Simulation summary

Calculations on hexagonal Nd3Co11B4 (space group P6/mmm) with r2SCAN meta-GGA yield a density of 8.48 g/cm³, an energy above competing phases of 73 meV/atom and a states at Fermi level of 0.71 per eV per atom.